[r2SCAN] theta-Al2O3 (C2/m), F on O's site next to N on O's site, in its lowest form at each charge (remark: not checked against measurements): defect relaxation volume in charge state +1 at EF = E_VBM = 4.0 Å^3, relaxation volume in charge state +1 with the Fermi level at the conduction band minimum = 11.1 Å^3
[harmonic transition-state theory on RPBE//rev-vdW-DF2] elementary step SiHCl* + * → SiH* + Cl* on Mo(321): base-10 logarithm of the forward reaction rate constant in s⁻¹ at 200 °C = 10.3, base-10 logarithm of the forward reaction rate constant in s⁻¹ at 300 °C = 10.6, base-10 logarithm of the forward reaction rate constant in s⁻¹ at 400 °C = 10.9, log10(k_rev/s⁻¹) at 300 °C, per site at unit coverages = 1.0
[ωB97M-V/C-PCM//B3LYP-D4] aqueous cleavage of the Si-C bond of Si(OH)3-C≡CH (a cluster model of a low-k film, as made or after a plasma) by water, neat H₂O, 3 added explicit H₂O, associative route other than the lowest-lying one located (remark: this method missed its lab check): Gibbs energy of activation at 25 °C taken as the largest increase from the reactants or any preceding minimum = 114.2 kJ mol⁻¹
[HSE06] 2H-WS2 (P63/mmc), Cu on W's site: nearest-neighbour distance dNN of Cu (neighbour: S), charge 0 = 2.30 Å, Cu displacement from the ideal lattice site, charge state 0 = 0.36 Å, nearest-neighbour distance dNN of Cu (neighbour: S), charge -1 = 2.29 Å, Cu displacement from the ideal lattice site, charge state -1 = 0.47 Å, nearest-neighbour distance dNN of Cu (neighbour: S), charge -2 = 2.29 Å, Cu displacement from the ideal lattice site, charge state -2 = 0.48 Å
[HSE06 (partly with r2SCAN force constants) + T-matrix and Boltzmann transport] diamond (C), substitutional vanadium atom, q = +1, V relaxed off-site, no electron–phonon scattering (remark: the same calculation in r2SCAN missed its lab check on dopants that give free carriers; from a small supercell, whose images affect the defect strongly): lattice thermal conductivity at 300 K for a defect concentration of 1 × 10¹⁷ cm⁻³ = 2590 W m⁻¹ K⁻¹, κ_lat(300 K) at a defect concentration of 1×10¹⁸ cm⁻³ = 2390 W m⁻¹ K⁻¹, lattice thermal conductivity at 300 K for a defect concentration of 1 × 10¹⁹ cm⁻³ = 1610 W m⁻¹ K⁻¹, lattice contribution to the thermal conductivity at 300 K with 1 × 10²⁰ defects per cm³ = 637 W m⁻¹ K⁻¹
[HSE06] wurtzite ZnO (No. 186), defect pair of Mg at the Zn position and a vacant Zn site, charge -1, spin 1/2, about Cs symmetry, nucleus: Zn with 4 O at 1.93 to 2.00 Å, 2.0 Å from the atom with the most spin, mean of 2 alike (remark: the isotropic part lacks core polarization): ⁶⁷Zn isotropic hyperfine interaction A_iso = -18.1 MHz, axial hyperfine parameter b(⁶⁷Zn) (where A∥ = a + 2b) = -1.67 MHz
[HSE06//r2SCAN+rVV10] hydroxylated monoclinic HfO2(001), with 7.6 bridging OH per nm², after replacing 3.8 OH per nm² by F, 1.05 nm² cell: HOMO level of the slab relative to vacuum = -8.62 eV, absolute conduction band edge energy of the slab (vacuum scale) = -2.64 eV
[r2SCAN+rVV10//rev-vdW-DF2] the reaction CH2NH* → CH2N* + H* on Al/Rh-terminated RhAl(110) (remark: not checked against measurements): reaction energy at infinite separation of the adsorbed species = -0.45 eV
[r2SCAN + T-matrix and Boltzmann transport] β-Si3N4, Al at the Si position, q = -1, n_def = 1 × 10²⁰ cm⁻³, no scattering by free carriers (remark: this method missed its lab check on dopants that give free carriers; the defect's scattering is probably a little low; this method makes the pure crystal's conductivity far too high): in-plane (⊥ c) lattice thermal conductivity at 300 K = 119 W m⁻¹ K⁻¹, lattice thermal conductivity along the c axis at 300 K = 254 W m⁻¹ K⁻¹
[HSE06 on r2SCAN geometries] amorphous In-Zn oxide (In:Zn = 1:1), O atom (bonded to 4 Zn at 1.91 to 1.95 Å), defect-free, quenched sample 3 (remark: such values missed their lab check; a learned potential made the glass): electric quadrupole coupling constant C_Q of the O-17 nucleus = 2.65 MHz
[LAK on r2SCAN geometries] amorphous In-Ga-Zn oxide (In:Ga:Zn = 10:1:1), O atom (bonded to 3 In; 3.45 Å from the defect) at an O vacancy (charge 0; the missing O was bonded to 3 In; nearest metals In at 1.5 Å, In at 1.9 Å, In at 2.6 Å, In at 3.0 Å and In at 3.5 Å) (remark: such values missed their lab check; a learned potential made the glass): electric quadrupole coupling constant C_Q of the O-17 nucleus = 4.76 MHz
[PBE0-D3(BJ)//ωB97X-D3(BJ)] the gas-phase dissociative ionization e⁻ + GaCl2I → GaCl2 + I⁺ + 2 e⁻ (remark: not checked against measurements): 0 K thermochemical limit for the reaction = 13.26 eV
[r2SCAN] reduced-density amorphous InGaZnO4 (ρ = 5.24 g cm⁻³), H atom (neighbours Zn at 1.74 Å (which has 3 O), In at 1.94 Å (3 O); nearest O at 3.05 and 3.08 Å) at an O vacancy holding one H (charge 0; as H on metal; the missing O was bonded to 2 In and 2 Zn; nearest metals In at 1.8 Å, In at 2.2 Å, Zn at 2.3 Å, Zn at 2.5 Å and Ga at 4.0 Å) (remark: a learned potential made the glass; this form is never the stable one in HSE06): Ns↑ − Ns↓ in the atom's PAW sphere = 0.038 electrons
[r2SCAN on PBEsol geometries] CuAl (No. 12), randomly placed Cu vacancies, 12.0 defects per 100 lattice sites, i.e. 24% of the Cu sublattice: electronic density of states at the Fermi energy, N(EF) = 0.26 states/(eV atom)
[ωB97M-V//ωB97X-D3(BJ)] H⁺ fragment ion production via e⁻ + WHCl4 → WCl4 + H⁺ + 2e⁻ in the gas phase (remark: not checked against measurements): 0 K thermochemical limit for the reaction = 15.28 eV
[r2SCAN] amorphous multicomponent oxide with In, Ga and Zn cations in a mole ratio of 1:3:6, O atom (bonded to 2 Ga and 1 Zn; 3.76 Å from the defect) at interstitial H (charge -1; as a hydroxyl; nearest metals Zn at 2.5 Å, Zn at 2.6 Å, Zn at 2.7 Å, Ga at 2.8 Å and Ga at 2.8 Å) (remark: such values missed their lab check; a learned potential made the glass; metals trap two of the electrons, and in HSE06 such forms are almost never as stable as charge +1): electric quadrupole coupling constant C_Q of the O-17 nucleus = 5.69 MHz, EFG asymmetry parameter η = 0.59
[r2SCAN] amorphous In-Ga-Zn oxide (In:Ga:Zn = 1:1:4), Ga atom (neighbours O at 1.79, 1.87, 1.87 and 1.90 Å; nearest metal Ga at 3.03 Å; 4.38 Å from the defect) at an O vacancy (charge +1; the missing O was bonded to 1 In, 1 Ga and 2 Zn; nearest metals Ga at 1.8 Å, Zn at 2.2 Å, In at 2.5 Å, Zn at 2.6 Å and Zn at 3.2 Å) (remark: a learned potential made the glass; this form is never the stable one in HSE06): Ns↑ − Ns↓ in the atom's PAW sphere = 0.006 electrons, p contribution to the atom's net spin in its projector augmented-wave (PAW) sphere = 0.006 electrons, d component of the site-projected spin magnetisation (PAW sphere) = 0.002 electrons
[ωB97M-V/SMD//B3LYP-D4] intermediate in the aqueous cleavage of the Ga-O bond of Ga(OH)2(H2O)-OSn(OH)3 (a cluster model of an oxide of In, Ga, Zn or Sn, such as IGZO or ITO) by HF with H3O⁺, 3 further explicit waters, etchant at 1 mol/L, its parts already together, a path on which the metal first binds the new group; at this point: with the bond whole and a new group other than water on the metal: Wiberg index of the scissile Ga–O bond to the leaving group = 0.48, q_IAO(central Ga) = 1.45 e, charge of the departing O atom in the intrinsic atomic orbital basis = -0.82 e, Ga-F Wiberg bond order (new bond) = 0.59
[ωB97M-V/SMD//B3LYP-D4] oxidation of the Si–Ge bond in Si(GeH3)(OH)2-GeH3 (a cluster model of SiGe) by aqueous H2O2 in the presence of HCl, stepwise oxidation mechanism, with 3 additional explicit waters, etchant as a preformed complex at 1 M (remark: this method missed its lab check; the change with temperature is unreliable; ωB97M-V's barriers for Ge and SiGe are far above those from measured etch rates): Gibbs energy of activation at 80 °C taken as the largest increase from the reactants or any preceding minimum = 106.3 kJ mol⁻¹, log10 of the pseudo-first-order Eyring rate constant per bond in s⁻¹ at 80 °C and 1 mol/L preassociated etchant = -2.9
[r2SCAN+rVV10//rev-vdW-DF2] the reaction Ru(cyclo[CCHCHCHCHCH])* → Ru* + cyclo[CCHCHCHCHCH]* on Ru(0001) (remark: this method puts whole depositions too far uphill): reaction energy at infinite separation of the adsorbed species = 0.10 eV
[HSE06] alpha-quartz SiO2 (P3221), N on O's site next to P on Si's site, charge +1, spin 1/2, about C1 symmetry, nucleus: Si with 3 O at 1.60 Å and 1 N at 1.75 Å, 1.75 Å from the atom with the most spin: Voronoi atomic spin population ρ = -0.001 electrons, Ns↑ − Ns↓ in the atom's PAW sphere = -0.004 electrons, l = 1 component of the spin population in the atom's PAW sphere = -0.008 electrons, Nd↑ − Nd↓ in the atom's PAW sphere = 0.003 electrons
[ωB97M-V/SMD//B3LYP-D4 with no outer waters] aqueous conversion of [Co(OH)(H2O)5]⁺ (octahedral, quartet) to [Co(OH)(H2O)3]⁺ (tetrahedral, quartet), water in the balanced reaction taken as liquid (remark: not checked against measurements): standard-state Gibbs free energy change (25 °C) = 16.6 kJ mol⁻¹
[PBE0-D3(BJ)] gas-phase reaction InCl(NMe2)2 → InCl(NMe2) + NMe2 (remark: a structure keeps a stray imaginary mode): d(In-N) to the leaving ligand in the reactant = 1.996 Å, total bond order to the leaving ligand (Wiberg-Mayer analysis) = 0.91, relaxed force constant of the cleaved bond, before cleavage = 315 N/m, sum of Bader atomic charges over the leaving ligand in the reactant = -0.49 e, electronic dissociation energy with fragments kept at their geometries in the reactant = 229 kJ mol⁻¹
[ωB97M-V//ωB97X-D3(BJ)] the gas-phase dissociative ionization e⁻ + AlMe2(Me-amd) → AlMe(Me-amd) + CH3⁺ + 2 e⁻, Me-amd: N,N'-dimethylacetamidinato (remark: not checked against measurements): 0 K thermochemical limit for the reaction = 13.52 eV